W₂Mo₂Te₃S₃Se₂ (Pm) by LDA (remark: doubtful: it includes the strain energy of another functional's geometry) -> mixing energy relative to WMoS₃Se and WMoTe₃Se in the R3m structure -8.383 meV/atom